At the MACE-MPA-0 (machine-learned potential) level, the neutral Zr_Sc defect in ScZrZn2 (space group Fm-3m, No. 225) (32-atom cell, from the pure elements) shows a defect formation energy of 0.08 eV.
According to r2SCAN+rVV10, La2PdAs2 (space group P63/mmc) has a density of states within about 0.4 eV of the Fermi level of 0.217 states/eV per atom.
At the optB88-vdW level, a WPt2Ni2(0 0 1) slab (space group C2/m, No. 12) (8.6 Å film) shows a density of states within about 0.2 eV of the Fermi level of 1.149 states/eV per atom.
According to r²SCAN, a TiIr2(1 0 0) slab (space group Cmmm, No. 65) (5.8 Å film) has a work function of 4.91 eV.
At the HSEsol level, a Sr6GeN2(0 1 0) slab (space group C2/m, No. 12) (5.3 Å film) (remark: doubtful: it includes the strain energy of another functional's geometry) shows a surface energy of 0.37 J/m².
According to HSE06, NiGeO3 (space group R-3, No. 148) has a largest spin moment on one atom of 1.746 μB.
At the HSEsol level, the (100) surface of Sr2Pt4Si3 (space group I-4m2) (8.3 Å film) shows a work function of 3.88 eV.
According to HSE12s, a K2VCl3F(0 1 0) slab (space group Immm, No. 71) (7.3 Å film) (remark: not the ground state) has an electron affinity of 1.36 eV.
At the GGA-PBEsol level, Fe substituting for Pt (next to 12 Cu) in Pt3AgCu8 (space group Pmmm) (1 in 12) shows a substitution energy of 1.36 eV.
At the GGA-PBEsol level, the neutral V_Nb defect (site 4 of 4) in Nb7Mo (space group P4/mmm, No. 123) (32-atom cell, Mo-rich) shows a defect formation energy of 3.78 eV.
At the GGA-PBEsol level, the Zn_Ni defect (5-fold site) in Sr2MnNi3Ge4 (space group C222, No. 21) (1 in 9) (remark: doubtful: it relaxed to a cell whose proportions differ from the given one's by over 8%) shows a density of states within about 0.4 eV of the Fermi level of 0.598 states/eV per atom, a spin polarisation near the Fermi level of 0.85 %, a net spin moment of the cell of 7.036 μB and a largest spin moment on one atom of 2.789 μB.
According to HSE12s, a slab model of the (100) surface of MgLa2P2 (about 12 Å thick (on the ordered crystal's own axes), with Sc for the outermost La) has a density of states within about 0.2 eV of the Fermi level of 0.442 states/eV per atom.
At the r²SCAN level, the Ga_Sn defect (site 2 of 2) in MgGeSn2O6 (space group R3, No. 146) (1 in 8) shows a lattice constant a of 5.368 Å, a lattice constant c of 14.39 Å, a mean distance from the doped site to its 6 nearest neighbours of 2.020 Å and a change in volume per atom of -2.340 %.
At the r²SCAN level, the Al_B defect in Fe5B2Si (space group I4/mcm, No. 140) (1 in 8) shows a lattice constant a of 5.649 Å, a lattice constant c of 10.20 Å, a mean distance from the doped site to its 9 nearest neighbours of 2.324 Å and a change in volume per atom of 3.227 %.
At the HSEsol level, the (010) surface of K2ThAu2Te4 (space group C2/m) (9.1 Å film) shows a calculated smallest direct gap of 1.528 eV.
At the WC level, HfGeSe4 (space group I4_1/a, No. 88) shows a density of states within about 0.4 eV of the Fermi level of 0.300 states/eV per atom.
At the HISS level, a MgBeSn2As4(1 0 0) slab (space group I-4, No. 82) (8.7 Å film) shows a calculated band gap of 1.29 eV.
According to LDA, the Br_C defect (4-fold site) in Al6C3N2 (space group R-3m, No. 166) (1 in 9) (remark: doubtful: it includes the strain energy of another functional's geometry) has a substitution energy of 2.25 eV.
At the HSE06 level, the neutral V_Al defect (site 1 of 4) in Al3P2As (space group P-4m2, No. 115) (48-atom cell) shows a calculated widest gap near the Fermi level of 1.111 eV and a calculated gap between filled and empty levels of 0.000 eV.
According to r²SCAN, a Cu2In2Sb(1 0 0) slab (space group C2/m, No. 12) (4.3 Å film) (remark: doubtful: it includes the strain energy of another functional's geometry) has a surface energy of 0.58 J/m².
At the GGA-PBEsol level, EuAgCuGe2 (space group F222, No. 22) shows a net moment of 1.35 μB per atom.
In the lab, bulk SrNi2P2 (phase not stated) shows a band gap of 0 eV (a metal, no gap). According to PBEsol+DMFT, a SrNi2P2(1 0 0) slab (space group I4/mmm, No. 139) (7.8 Å film) has a calculated band gap of 0.00 eV.
At the GGA-PBEsol level, the neutral V_Y defect in YTaAl (space group P4/nmm, No. 129) (24-atom cell, from the pure elements) shows a defect formation energy of 3.43 eV.
According to r²SCAN, AgS2 (space group Pa-3, No. 205) has a lattice constant a of 6.196 Å.